Calculated properties

formula; symmetry; functional; energy of formation [eV per atom]
Cr₄MgSe₈; F4̄3m, cubic; r2SCAN; -0.83